Within r2SCAN+D4, Zn<sub>2</sub>Hg<sub>2</sub>S<sub>3</sub>Te (Pm) is found to have a calculated gap between the highest occupied and lowest unoccupied levels of 0.000 eV. Arsenic incorporated on the germanium sublattice (AsGe) in PtCaGeSi<sub>2</sub> (I4mm) (1 in every 9 substituted) was studied in r2SCAN meta-GGA, where its substitutional energy equals -0.2 eV. Pd substituting for V in B2 VRu (Pm-3m) (6.25% Pd) was studied in EV93, where its average DOS within approximately ±0.4 eV of the Fermi level equals 1.233 states/eV per atom. K3Ag3SbAs (R3m) was studied in HSE06 hybrid DFT, where its volume equals 30 Å3/atom. Within DFT-LDA, neutral ytterbium on the manganese site (YbMn) in MnYb<sub>2</sub>S<sub>4</sub> thiospinel (28-atom simulation cell) (remark: 4f moments left out) is found to have an average DOS within approximately ±0.4 eV of the Fermi level of 0.273 states/eV per atom, a spin polarization P close to the Fermi level of -72.91 %, a net spin magnetisation per cell of 14.18 Bohr magnetons and a maximum spin magnetic moment on a single atom of 3.899 Bohr magnetons. Within HSE06 hybrid DFT, PtLaGe<sub>3</sub> (P2/m) is found to have a calculated band gap of 0.0 eV. Within r2SCAN meta-GGA, vanadium incorporated on the tin sublattice in SnGa<sub>2</sub>ZnN<sub>4</sub> (Pmm2) (1 in every 4 substituted) is found to have a substitutional energy of -2.0 eV. Within r2SCAN+D3(BJ), neutral cadmium on the zinc site (CdZn) (site 1 of 5) in Zn<sub>5</sub>Cd<sub>3</sub>Se<sub>8</sub> (Pmm2) (32-atom simulation cell) is found to have a calculated widest band gap in the vicinity of the Fermi level of 1.401 eV and a calculated gap between the highest occupied and lowest unoccupied levels of 1.401 eV. YFe2Ge2 (I4/mmm) was studied in TM, where its net spin moment equals 0.3 μB/atom. Within optB88-vdW, IrTiGe (P-62c) is found to have an average DOS within approximately ±0.4 eV of the Fermi level of 0.454 states/eV per atom. Within DFT (PBEsol), the (11-20) surface of La3Te2S (P-3m1) (8.6 Å film) is found to have an E<sub>vac</sub> − E<sub>F</sub> of 2.8 eV. HfTi3Mn3Ir (Pmmm) was studied in SevenNet-0 (machine-learned potential), where its shear modulus (VRH average) equals 51.81 GPa, its Hill-averaged Young's modulus equals 142.4 GPa, its maximum zone-centre vibrational frequency of the computational cell equals 290.8 cm-1, its mixing enthalpy with respect to Pmmm Hf<sub>4</sub>Mn<sub>3</sub>Ir and Pmmm Ti<sub>4</sub>Mn<sub>3</sub>Ir equals 41.00 meV/atom, its ν<sub>VRH</sub> equals 0.374 and its longitudinal wave speed c<sub>L</sub> in a polycrystal equals 5.101 km/s. Ba4O3 (P-43m) was studied in r2SCAN meta-GGA, where its ν<sub>VRH</sub> equals 0.369, its longitudinal wave speed c<sub>L</sub> in a polycrystal equals 3.269 km/s, its speed of sound (shear waves, polycrystal) equals 1.488 km/s and its Debye temperature derived from elastic moduli equals 157.7 K. Within rev-vdW-DF2, a neutral gallium vacancy (VGa) (14-fold site) in Ga<sub>3</sub>Lu<sub>5</sub>O (Fmmm) (relative to the pure elements, supercell of 36 atoms) (remark: doubtful: it includes the strain energy of another functional's geometry) is found to have a formation energy E<sub>f</sub> of 3.3 eV. In the lab, undoped BaMoO4 (scheelite, I41/a) shows an optical gap of 4.3 eV (powder, solid-state synthesis at 900 C, crystallite size 154 nm, UV-Vis absorption). Within DFT-LDA, Na substituting for Ba in scheelite-type BaMoO4 (I41/a) (1 in 4) is found to have a calculated widest band gap in the vicinity of the Fermi level of 3.884 eV and a calculated gap between the highest occupied and lowest unoccupied levels of 0.000 eV. A neutral calcium vacancy (VCa) (14-fold site) in Sn<sub>3</sub>Ca<sub>9</sub>O<sub>2</sub> (P-3m1) (relative to the pure elements, supercell of 28 atoms) was studied in DFT (PBEsol), where its formation energy E<sub>f</sub> equals 1.8 eV. The (100) facet of In<sub>3</sub>TiZr<sub>4</sub> (I4/mmm) (thickness t = 4.3 Å) was studied in r2SCAN meta-GGA, where its surface energy per unit area equals 1.4 J m⁻². Within r2SCAN meta-GGA, Ga<sub>2</sub>Mg<sub>6</sub>N (Fm-3m) is found to have an a of 8.577 Å, a ρ<sub>calc</sub> of 3.151 g/cm³, a mean NN distance of 2.317 Å and a shortest interatomic distance of 2.113 Å. The (10-10) surface of hexagonal Na3P (P63/mmc) (8.5 Å film) was studied in DFT (PBEsol), where its E<sub>vac</sub> − E<sub>F</sub> equals 3.0 eV. Within HSE06 hybrid DFT, a neutral selenium vacancy (VSe) (site 3 of 3) in W<sub>3</sub>NbS<sub>2</sub>Se<sub>6</sub> (Imm2) (24-atom simulation cell) is found to have an average DOS within approximately ±0.4 eV of the Fermi level of 0.308 states/eV per atom. A neutral potassium vacancy (VK) in IrKS<sub>2</sub> (R-3m) (28-atom simulation cell) was studied in DFT-LDA, where its calculated widest band gap in the vicinity of the Fermi level equals 1.117 eV and its calculated gap between the highest occupied and lowest unoccupied levels equals 0.000 eV. A 2D sheet of CdCl2-type cobalt chloride (R-3m) (3-layer) was studied in mTASK, where its EA equals 4.2 eV. Within r2SCAN+SOC, the (001) facet of Ti<sub>4</sub>TaC<sub>5</sub> (I4/m) (thickness t = 4.3 Å) is found to have an E<sub>vac</sub> − E<sub>F</sub> of 3.6 eV. Rhodium incorporated on the titanium sublattice (RhTi) in trititanium aluminide (Ti<sub>3</sub>Al) (P6<sub>3</sub>/mmc) (1 in every 18 substituted) was studied in DFT (PBEsol), where its substitutional energy equals -0.6 eV.